First-principles data

crystal, space group, case, method, remark, result
Li₄Ga₃Si₃O₁₂Cl sodalite, -, -, r2SCAN meta-GGA, -, "square of the largest thickness-shear coupling factor k 1.7 %; maximum e31,f of a clamped film 0.18 C m⁻²; maximum energy harvesting figure of merit 0.7 GPa"
AgPt2Se3, P-3m1, -, r2SCAN meta-GGA, -, "maximum phonon wavenumber 236 1/cm; DOS-weighted average phonon frequency ωav 144 1/cm; Debye temperature ΘD based on the mean phonon frequency ⟨ω⟩ 276 K; maximum phonon gap 0 1/cm; energy of zero-point lattice vibrations 26.8 meV atom⁻¹; constant-volume specific heat (Cv, 298 K) 0.194 J/(g K)"
NbVO₄, "Cmm2, No. 35", -, r2SCAN+U, -, Ps 31.3 μC cm⁻²; upper bound on the polarization switching barrier 1.1 meV atom⁻¹
TiS₃, "P2₁/m, No. 11", temperature: 600 K, r2SCAN+rVV10, -, upper cut-off frequency enclosing 50% of the integrated spectral thermal conductivity κ(ω) 67 1/cm; upper cut-off frequency enclosing 90% of the integrated spectral thermal conductivity κ(ω) 164 1/cm
Sr2BN2F, Pnma, electrons, r2SCAN with spin–orbit coupling, -, S at carrier concentration 1e+18 cm⁻³ and T = 900 K -549 μV K⁻¹; S at carrier concentration 1e+19 cm⁻³ and T = 900 K -353 μV K⁻¹; S at carrier concentration 1e+20 cm⁻³ and T = 900 K -176 μV K⁻¹; S at carrier concentration 1e+21 cm⁻³ and T = 900 K -81 μV K⁻¹
Ca₂Bi₂O₇, "Imma, No. 74", holes, r2SCAN with spin–orbit coupling, "The undoped crystal's own electrons and holes change the coefficient by 10 μV/K or more up to 10¹⁹ per cm³ at 900 K, and the second set's often at heavier doping and lower temperature too. Those values, of which some even have their sign reversed, hang on the gap, and on giving electrons and holes the same relaxation time. r2SCAN usually makes a gap too narrow. HSE06 gives these bands a gap of 1.93 eV", S at carrier concentration 1e+18 cm⁻³ and T = 900 K -89 μV K⁻¹; S at carrier concentration 1e+19 cm⁻³ and T = 900 K 613 μV K⁻¹; S at carrier concentration 1e+20 cm⁻³ and T = 900 K 443 μV K⁻¹; S at carrier concentration 1e+21 cm⁻³ and T = 900 K 245 μV K⁻¹
Bi₂In₄S₉, "P2₁/m, No. 11", negative charge carriers (e⁻), HSE06 with spin–orbit coupling, -, S at carrier concentration 1e+18 cm⁻³ and T = 900 K -643 μV K⁻¹; S at carrier concentration 1e+19 cm⁻³ and T = 900 K -445 μV K⁻¹; S at carrier concentration 1e+20 cm⁻³ and T = 900 K -247 μV K⁻¹; S at carrier concentration 1e+21 cm⁻³ and T = 900 K -61 μV K⁻¹
ordered CdSnAs₁.₅P₀.₅, "C2, No. 5", temperature: 300 K, r2SCAN+rVV10, -, phonon thermal conductivity 8.2 W/(m K); lattice contribution to thermal conductivity in the isotopically pure limit 8.4 W/(m K); lattice thermal conductivity of a polycrystal with 100 nm grains 3.2 W/(m K); thermal diffusivity α (lattice only) 5.8 mm²/s; CV/V 1.43 MJ/(m³ K); specific-heat-weighted anharmonic phonon linewidth in percent of frequency 1.3
C₄H₇KO₆, "Cc, No. 9", -, r2SCAN+rVV10 and r2SCAN, -, vibrational frequency with the highest IR intensity 2129 1/cm; integrated intensity of the strongest infrared absorption band 4585 km/mol; infrared intensity sum 15707 km/mol; highest polar longitudinal optical phonon frequency 3510 1/cm
ZnIn₂SnAs₄, "I4̄2m, No. 121", -, r2SCAN with spin–orbit coupling, "The undoped crystal's own electrons and holes change the coefficient by 10 μV/K or more up to 10¹⁸ per cm³ at 300 K, up to 10¹⁹ at 600 K and up to 10¹⁹ at 900 K, and the second set's often at heavier doping and lower temperature too. Those values, of which some even have their sign reversed, hang on the gap, and on giving electrons and holes the same relaxation time. r2SCAN usually makes a gap too narrow. HSE06 gives these bands a gap of 0.49 eV", 300 K thermoelectric power (TEP) without doping -193 μV K⁻¹; 600 K thermoelectric power (TEP) without doping -113 μV K⁻¹; 900 K thermoelectric power (TEP) without doping -86 μV K⁻¹
Ba(OH)Br, "Pnma, No. 62", -, r2SCAN meta-GGA, without LO-TO splitting, highest-frequency Γ mode without LO–TO splitting 3788 1/cm
double perovskite Ba₂MnWO₆, -, -, PBEsol+U, -, vibrational frequency with the highest IR intensity 579 1/cm; integrated intensity of the strongest infrared absorption band 4075 km/mol; infrared intensity sum 10689 km/mol; highest polar longitudinal optical phonon frequency 706 1/cm